| compound | space group | functional | net magnetic moment μ [μB/atom] |
|---|---|---|---|
| Nb₅Pd₄As₄ | I4/m | r2SCAN | 0.0 |